Calculated properties

With r²SCAN+rVV10, we obtain for InAgF6 in R-3, no. 148 a formation energy of -1.97 eV/atom. With r2SCAN, we obtain for a Ga5Ag12TlB6O24(1-10) slab in C2, no. 5 (remark: may be polar) a surface energy of 0.67 J/m2. Calculations on Al5Ba4SiAsO12 in I-4, no. 82 with r2SCAN yield a density of 3.79 g/cm³, an energy above competing phases of 7 meV/atom and a cohesive energy of 6.05 eV/atom. Calculations on SnF3 in Fm-3m, no. 225 with r2SCAN yield a net magnetic moment of 0.00 μB/atom.